Calculated properties

silicon dioxide (No. 5) by HSE06@PBE => computed electronic band gap 7.5 eV [lab value: SiO2 (phase not stated): band gap = 9.0 eV (indirect)]